Simulation summary

Task: estimate the r2SCAN result for Zr at the coincidence interface of Mo(110) with β-Si3N4(0001) (most stable site, one solute atom per 1.05 nm², matched at 15:2 surface cells, rotated by 19.5°, Si3N4 strained by 3.6% and 1.5%) (remark: an idealized interface, with no sites tried inside the Si3N4).
Answer: shortest Zr-N distance from the solute 2.19 Å, shortest Zr-Mo distance from the solute 2.79 Å, shortest Zr-Si distance from the solute 3.01 Å, Zr solute charge from Bader analysis 1.54 e and Voronoi volume of the Zr solute 16.6 Å3